Task: estimate the DFT (PBEsol) result for a neutral scandium monovacancy in Sc6BiO12 in No. 148 (relative to the pure elements, supercell of 38 atoms) (remark: doubtful: this method may have relaxed the cell to another structure than the given one).
Answer: defect formation energy 14.29 eV

Q: What does HSE06 hybrid DFT give for a (101) surface slab of Nb2Cu (~8 Å thick, outermost Cu replaced by Ni)?
A: The electron work function is 4.21 eV.

Q: What does PBEsol+DMFT give for Pd substituting for Cu in chalcopyrite CuGaS2 in I-42d (1 in 8)?
A: The largest local d moment surviving at long times in the paramagnet is 0.025 Bohr magnetons and the largest instantaneous d-shell moment m_inst is 0.448 Bohr magnetons.

Task: estimate the optB88-vdW result for the (11-20) LaIrAs2 surface in No. 166 (film thickness 6.1 Å).
Answer: electron work function 3.80 eV

Task: estimate the r2SCAN meta-GGA result for Sr2TiRuO6 in Fm-3m.
Answer: cell parameter a 7.832 Å

Task: estimate the r2SCAN+SOC result for the (001) UTcC2 surface in No. 62 (film thickness 16.4 Å).
Answer: near-Fermi-level density of states (DOS, window half-width ≈ 0.2 eV) 1.300 states/eV per atom

Task: estimate the HSE06 hybrid DFT result for tin at the gallium position (5-fold site) in Fr2Ga3 in No. 69 (1 out of 18) (remark: doubtful: it includes the strain energy of another functional's geometry).
Answer: substitution energy E_sub 0.38 eV

Task: estimate the r2SCAN meta-GGA result for La3N2S in No. 164.
Answer: near-Fermi-level density of states (DOS, window half-width ≈ 0.4 eV) 0.264 states/eV per atom

Q: What does MACE-MPA-0 (machine-learned potential) give for the (10-11) YCr6Ge6 surface in No. 191 (film thickness 3.9 Å)?
A: The surface formation energy is 1.48 J/m^2.

Q: What does AM05 give for a neutral antimony monovacancy (site 1 of 4) in In6AlSb7 in No. 119 (relative to the pure elements, supercell of 28 atoms) (remark: doubtful: it includes the strain energy of another functional's geometry)?
A: The defect formation energy is 1.98 eV.

Task: estimate the DFT (PBEsol) result for the (100) surface of SrMgPdGe2 in I-4m2 (4.3 Å film).
Answer: electron work function 3.00 eV

Task: estimate the DFT-LDA result for Na3LiTi4Ir4Sn4 in P-43m.
Answer: CBM effective mass 0.71 m0

Q: What does HSE06 hybrid DFT give for phosphorus at the arsenic position in Sc4AsTe3 in No. 65 (1 out of 4)?
A: The near-Fermi-level density of states (DOS, window half-width ≈ 0.4 eV) is 0.420 states/eV per atom.

Q: What does PET-OMat-S (machine-learned potential) give for the (100) CdHg2STe2 surface in No. 44 (film thickness 6.7 Å)?
A: The surface formation energy is 0.17 J/m^2.

Task: estimate the r2SCAN meta-GGA result for the (11-20) surface of Cr2GaC in R3m (7.1 Å film) (remark: doubtful).
Answer: near-Fermi-level density of states (DOS, window half-width ≈ 0.2 eV) 0.503 states/eV per atom, spin polarisation of the electronic states near the Fermi level 38.07 % and largest single-site spin moment (m_max) 2.898 Bohr magnetons

Task: estimate the DFT (PBEsol) result for calcium at the yttrium position in LaY2Ir7Cu2 in No. 12 (1 out of 6).
Answer: near-Fermi-level density of states (DOS, window half-width ≈ 0.4 eV) 0.730 states/eV per atom

Q: What does HSE06 hybrid DFT give for the (010) ordered GaP0.5Sb0.5 surface in No. 12 (film thickness 5.5 Å)?
A: The electron work function is 4.13 eV.

Q: What does r2SCAN meta-GGA give for the (110) Ag7Cu3 surface in No. 99 (film thickness 4.0 Å)?
A: The near-Fermi-level density of states (DOS, window half-width ≈ 0.2 eV) is 0.313 states/eV per atom.

Task: estimate the r2SCAN+SOC result for a neutral magnesium monovacancy (next to 2 Hf and 10 Mg) in CaMg14Hf in No. 187 (32-atom supercell).
Answer: near-Fermi-level density of states (DOS, window half-width ≈ 0.4 eV) 0.537 states/eV per atom

Task: estimate the r2SCAN+D3(BJ)-ATM result for Cs6OTe2 in No. 225.
Answer: calculated widest band gap in the vicinity of the Fermi level 2.204 eV and calculated HOMO-LUMO gap 2.204 eV

Task: estimate the r2SCAN+D3(BJ)+SOC result for a neutral carbon monovacancy (next to 6 Hf) in Hf3MoC2Si2 in No. 156 (relative to the pure elements, supercell of 32 atoms) (remark: doubtful: it includes the strain energy of another functional's geometry).
Answer: defect formation energy 3.46 eV

Task: estimate the MS-B86bl result for ZrTiPd in No. 123.
Answer: near-Fermi-level density of states (DOS, window half-width ≈ 0.4 eV) 0.758 states/eV per atom

Task: estimate the r2SCAN meta-GGA result for the (100) stannite copper cadmium germanium sulfide surface (film thickness 8.2 Å).
Answer: conduction band minimum below the vacuum level 5.10 eV

Q: What does r2SCAN meta-GGA give for hafnium at the scandium position in Sc2NbPt9 in No. 123 (1 out of 4)?
A: The near-Fermi-level density of states (DOS, window half-width ≈ 0.4 eV) is 0.303 states/eV per atom.

Task: estimate the PET-OMAD-S (machine-learned potential) result for neutral yttrium on the palladium site (site 4 of 5) in Y3TaPd12 in No. 123 (relative to the pure elements, supercell of 32 atoms).
Answer: defect formation energy 1.00 eV

Task: estimate the HSEsol result for Ca2RhIn3 in No. 166.
Answer: near-Fermi-level density of states (DOS, window half-width ≈ 0.4 eV) 0.405 states/eV per atom

Q: What does DFT (PBEsol) give for ordered BeSe0.5Te0.5 in No. 122 (remark: doubtful)?
A: The CBM effective mass is 0.33 m0.

Task: estimate the rev-vdW-DF2 result for a (100) surface slab of InSnBi (~9 Å thick, outermost In replaced by Tl).
Answer: near-Fermi-level density of states (DOS, window half-width ≈ 0.2 eV) 0.546 states/eV per atom

Q: What does DFT (PBEsol) give for BeZnSn2As4 in No. 82?
A: The elastic Debye temperature θD is 303.4 K.

Q: What does DFT (PBEsol) give for a neutral Pt interstitial in Pt5ZnAs in P4/mmm (28-atom cell)?
A: The near-Fermi-level density of states (DOS, window half-width ≈ 0.4 eV) is 0.520 states/eV per atom.

Q: What does r2SCAN meta-GGA give for Ho2SbO2 in No. 139?
A: The total magnetic moment per atom is 1.56 μ_B/atom.

Q: What does r2SCANh give for two-layer pseudowollastonite (calcium metasilicate)?
A: The calculated widest band gap in the vicinity of the Fermi level is 6.298 eV and the calculated HOMO-LUMO gap is 6.298 eV.